With r²SCAN, we obtain for Li2CaMo2N4 (space group R-3m) a calculated density of 5.68 g/cm^3 and an E_coh per atom of 4.88 eV atom⁻¹.
With r²SCAN+rVV10, we obtain for Pd3As5Br21 (space group P-1) a cell volume per atom of 31.9 Å³ per atom.